Calculated properties

According to derived from r2SCAN and from AFQMC on cohesion (with the RPA's size correction), CuBS2 [I-42d, no. 122] has a cohesive energy density (CED) by auxiliary-field QMC of 0.315 eV/Å³. According to derived from r2SCAN and from AFQMC on cohesion (with the RPA's size correction), calcium carbodiimide [R-3m, no. 166] has a cohesive energy density (CED) by auxiliary-field QMC of 0.395 eV/Å³. According to derived from r2SCAN and from AFQMC on cohesion (with the RPA's size correction), LiB2O2N [I-4m2, no. 119] has a cohesive energy density (CED) by auxiliary-field QMC of 0.910 eV/Å³. At the derived from r2SCAN and from AFQMC on cohesion (with the RPA's size correction) level, Be2SiON2 [Cmc21, no. 36] shows a cohesive energy density (CED) by auxiliary-field QMC of 0.760 eV/Å³. According to derived from r2SCAN and from AFQMC on cohesion (with the RPA's size correction), Be4SiN4 [Pmm2, no. 25] has a cohesive energy density (CED) by auxiliary-field QMC of 0.743 eV/Å³.